BuPO3H2 adsorbed on α-cristobalite SiO2(101) with 4.9 single silanols per nm², coverage 0.61 per nm², intact by r²SCAN+rVV10 → shortest hydrogen bond (O-H···O, from the surface's H to the acceptor) 1.60 Å, largest change in P-O bond length on adsorption -0.032 Å, largest change in O-H bond length on adsorption 0.029 Å